Simulation summary

rev-vdW-DF2 run on fluorine [I4/m, #87], at 8 GPa finished: atomic volume = 10.9 Å³/atom
rev-vdW-DF2 run on Hf2NbS8Zr [P3m1, #156], at 2 GPa finished: atomic volume = 20.3 Å³/atom
MACE-MPA-0 (machine-learned potential) run on Co3Mn5NiPt [P4mm, #99] finished: atomic volume = 12.7 Å³/atom
PET-OMAD-S (machine-learned potential) run on Al5Sr2Zn3 [P-4m2, #115], -1.5% biaxial strain in the (110) plane finished: atomic volume = 20.1 Å³/atom
HSE06+D3 run on C4H6N2S2Pb [Pmmn] finished: atomic volume = 14.6 Å³/atom
PBEsol+D3(BJ) run on delta-potassium hexafluoroaluminate, started as Immm finished: atomic volume = 15.0 Å³/atom
r²SCAN+D3(BJ) run on C8H5ClP4 [P-1, #2] finished: atomic volume = 13.7 Å³/atom
DFT-r2SCAN run on BaMn4P4Y [P4/mmm, #123], at 3 GPa finished: atomic volume = 16.2 Å³/atom